Q: What does r²SCAN give for intermetallic MgPd₂Cu in I4/mmm?
A: The Bader volume averaged over Mg sites is 5.2 Å^3, the Bader volume averaged over Pd sites is 19.7 Å^3 and the Bader volume averaged over Cu sites is 12.3 Å^3.

Task: estimate the r²SCAN result for intermetallic Y₂Ru₃Al in R-3m.
Answer: Bader volume averaged over Y sites 14.8 Å^3, Bader volume averaged over Ru sites 22.9 Å^3 and Bader volume averaged over Al sites 9.8 Å^3

Q: What does r²SCAN give for Ta3Mo2Mn in Cmmm?
A: The Bader volume averaged over Ta sites is 15.2 Å^3, the Bader volume averaged over Mo sites is 17.5 Å^3 and the Bader volume averaged over Mn sites is 14.5 Å^3.

Task: estimate the r²SCAN result for intermetallic TaNb in Fd-3m.
Answer: Bader volume averaged over Ta sites 19.0 Å^3 and Bader volume averaged over Nb sites 17.1 Å^3